LAK on r²SCAN geometries run on underdense amorphous InGaZnO4 of density 4.75 g/cm³, In atom (bonded to 5 O; 3.60 Å from the defect) at interstitial H (charge +1; as a hydroxyl; nearest metals In at 2.7 Å, In at 2.8 Å, Zn at 2.9 Å, In at 3.2 Å and In at 3.6 Å) (remark: such values missed their lab check, which had only other elements; a learned potential made the glass; includes a lasting rearrangement of the glass) finished: ¹¹⁵In quadrupole coupling C_Q (eQV_zz/h) = 258 MHz
PBE0-D3(BJ)/SMD//B3LYP-D4 with no outer waters run on the aqueous conversion of [CeCl(OH)(H2O)6]²⁺ (dodecahedral, singlet) to [CeCl(OH)(H2O)7]²⁺ (capped square antiprismatic, singlet), balanced by liquid water (remark: not checked against measurements) finished: change in standard Gibbs free energy at 25 °C = 19.5 kJ/mol
GGA-PBEsol run on Cu, interstitial He diffusion, path: the lowest for long-range travel (remark: this method missed its lab check) finished: activation energy for migration under hydrostatic strain, volume change -1.5% = 0.059 eV, activation energy for migration under hydrostatic strain, volume change +1.5% = 0.065 eV, diffusion barrier with -2% equibiaxial strain applied in the (111) plane (most favourable orientation) = 0.044 eV, diffusion barrier with +2% equibiaxial strain applied in the (111) plane (most favourable orientation) = 0.046 eV, Em under [100] uniaxial stress at -1% strain (most favourable orientation) = 0.062 eV, Em under [100] uniaxial stress at +1% strain (most favourable orientation) = 0.063 eV
binary-encounter-Bethe (BEB) theory on Hartree-Fock orbitals with an ωB97M-V threshold run on gaseous SrCl, name: strontium monochloride (remark: not checked against measurements) finished: maximum total electron-impact ionization cross section = 9.07 Å², electron ionization (EI) cross-section peak energy = 42 eV
PBE0-D3(BJ) run on gas-phase reaction Sb(NEtMe)3 + H2O → Sb(NEtMe)2(OH) + HNEtMe (remark: not checked against measurements; the barrier from the reactants' complex may be much higher) finished: one-step enthalpic barrier at 298 K, measured from the isolated reactants = 16.6 kJ/mol, activation entropy ΔS‡ at 298 K and 1 bar, elementary step, referenced to the isolated reactants = -157 J/(mol K)
scalar-relativistic MP2 run on an isolated pair of neutral Si and Sn atoms, lowest electronic state found, relative to the separate atoms (remark: not checked against measurements) finished: E_int at R = 2.2 Å = -2.252 eV
HSE06 on r²SCAN geometries run on amorphous oxide of In and Zn in the atomic ratio 1:5, Zn atom (with a share of the trapped electrons; neighbours O at 1.95 and 2.03 Å; H at 1.78 Å; nearest metal Zn at 2.42 Å; 1.78 Å from the defect) at an O vacancy holding one H (charge -1; as H on metal; the missing O was bonded to 4 Zn; nearest metals Zn at 1.8 Å, Zn at 1.9 Å, Zn at 2.2 Å, Zn at 2.8 Å and Zn at 3.4 Å) (remark: such values missed their lab check; a learned potential made the glass; it may ionize in a larger cell; metals trap two of the electrons, and in HSE06 such forms are almost never as stable as charge +1) finished: C_Q(⁶⁷Zn) = 32.0 MHz, ηQ = 0.52
PBE0-D3(BJ)//ωB97X-D3(BJ) run on vapor-phase abstraction reaction of AlCl3 with hydrogen atoms producing AlCl2 and HCl finished: enthalpy change of the reaction at 298 K = 47.7 kJ/mol
RPBE//rev-vdW-DF2 run on reaction SiH4* + Cl* → SiH3* + HCl* on Ni-terminated δ-Ni2Si(100) (axes b < a < c) finished: ETS − EIS, with the reactants adsorbed separately as the initial state = 1.01 eV
r²SCAN run on NiSi (MnP-type), (110) twin boundary, W on Si site, substituting for Si 1.0 Å from the boundary plane, one solute atom per 0.68 nm² (remark: not checked against measurements) finished: energy change on moving the solute from a substitutional site in bulk NiSi to the segregation site = -0.60 eV
ωB97M-V//ωB97X-D3(BJ) run on dissociation of gaseous NiO(OH) into NiO and OH (remark: not checked against measurements) finished: D_0 = 3.49 eV
r²SCAN run on cubic Mo in Im-3m, #229, in shear on (123) along [11-1], other stresses relaxed finished: Cauchy shear stress at 1.4% shear strain = 1.88 GPa, Cauchy shear stress at 3.5% shear strain = 4.75 GPa, Cauchy shear stress at 7% shear strain = 9.17 GPa, Cauchy shear stress at 10.5% shear strain = 12.6 GPa, Cauchy shear stress at 14% shear strain = 15.1 GPa, Cauchy shear stress at 17.5% shear strain = 16.5 GPa
r²SCAN+rVV10//rev-vdW-DF2 run on reaction cyclo[CH(Si)CHCHCHCH]* → (Cp)* + Si* on Si-terminated IrSi(011) (axes b < a < c) (remark: not checked against measurements) finished: surface reaction energy ΔE, each adsorbate in its own cell = -0.02 eV
scalar-relativistic r²SCAN run on isolated neutral Ru–Ru atom pair, lowest electronic state found, head-on collision, by centre-of-mass energy (remark: not checked against measurements) finished: distance of closest approach at 1000 eV = 0.686 Å, distance of closest approach at 3000 eV = 0.4876 Å
r²SCAN-D4//ωB97X-D3(BJ) run on NbOBr2 + Br⁺ + 2e⁻ channel in the electron ionization of gas-phase NbOBr3 (remark: not checked against measurements) finished: thermochemical threshold at 0 K = 15.77 eV
ωB97X-D3(BJ) run on bimolecular gas-phase insertion step SiCl2 + SiF4 → SiCl2FSiF3 finished: ΔS_rxn at 298 K and 1 bar = -146.0 J/(mol K), ZPE correction to ΔH_rxn = 5.0 kJ/mol
PBE0-D3(BJ)//ωB97X-D3(BJ) run on the gas-phase dissociative ionization e⁻ + SnHMe2 → SnMe2⁺ + H + 2 e⁻ (remark: not checked against measurements) finished: thermochemical threshold at 0 K = 9.50 eV
rev-vdW-DF2//r²SCAN+rVV10 run on otherwise bare Ge(001)-(2×1), reaction H* + H* → H2(g) (recombinative desorption) at neighbouring atoms of two dimers in one row (Ge-H and Ge-H), 2.56 nm² cell (remark: not checked against measurements) finished: net reaction energy to the desorbed, separated products = 0.63 eV, ΔE(ads. products), pre-desorption reaction energy = 0.57 eV, E_des (product) = 0.06 eV
r²SCAN+rVV10 with PBEsol's Born charges and ε∞ run on 8-formula-unit BaTiO3 perovskite supercell with 3 Sn substituted for Ti, one quasi-random cell, stress-free, space group Cm, pseudocubic axes a ≤ b ≤ c, single domain at 0 K and fixed strain (remark: this method missed its lab check) finished: static relative permittivity εr (lowest principal value) = 24.7, middle principal value of the diagonalised static permittivity tensor = 29.9, static relative permittivity εr (maximum principal value) = 32.9
r²SCAN+rVV10 run on amorphous Al2O3 film surface carrying 7.2 fluorine atoms per nm², reaction Al* + PMe3(g) → Al(PMe3)* at a top Al atom (originally bonded to 2 O and 2 F), 1.11 nm² cell (remark: not checked against measurements; one patch of a glass that a learned potential made; the surface is metastable, as it has a lower form) finished: energy of reaction for ligand uptake = -1.67 eV
HSE run on m-HfO2(001) on a-SiO2, O atom (bonded to 3 Hf at 2.02 to 2.18 Å; 2.5 Å from the defect's centre; 3.2 Å into the monoclinic HfO2 from the interface) at an O vacancy (charge 0; 1.8 Å into the monoclinic HfO2 from the interface) in a stack (remark: one small model of the interface) finished: IAO partial charge on O in the ground state = -0.74 e
HSE06 + Boltzmann transport with a constant relaxation time run on hexagonal PdSrAs in P6_3/mmc, #194, r2SCAN structure (remark: the same calculation in r2SCAN missed its lab check on Hall coefficients for a constant mean free path; so anisotropic that a polycrystal's value can lie far from the mean; numerically unsure, as it hardly conducts in one direction) finished: ordinary Hall effect (OHE) coefficient in a weak a-axis magnetic field at 295 K (negative for electrons) = 2.33 ×10⁻¹⁰ m³/C, low-field ordinary RH (295 K, H ∥ c) = 4.20 ×10⁻¹⁰ m³/C, ordinary Hall coefficient R0 in the weak-field limit at 295 K, averaged over directions (negative for electron-like carriers) = 2.95 ×10⁻¹⁰ m³/C
PBEsol + Kubo-Greenwood run on cubic RhSi in P2_13, #198, random substitution of rhodium by silicon, 6.2 per 100 lattice sites, or 12% of the Rh sites, atoms at rest, averaged over directions (remark: not checked against measurements; may be somewhat high, as the method gives the perfect crystal a resistivity too; the host has few or slow carriers, so it may be off severalfold; the lattice partly rebuilt itself on relaxing; a cell changed shape, which a film might not allow; not fully relaxed) finished: ρ0 = 280 micro-ohm cm, residual resistivity per unit defect concentration = 45 μΩ cm per % of sites
rev-vdW-DF2 run on fully passivated Si(100)-2×1 with one NH2 on each dimer atom along one side of the row and one H on each along the other, band of the bend of SiH bonded to three Si (2 modes per cell) at the reacting site after the step N-H* + SiMe3(NMe2) → N-SiMe3* + HNMe2, 1.2 nm² cell (remark: the product may have lower forms) finished: intensity-weighted centroid of the harmonic frequencies = 590 1/cm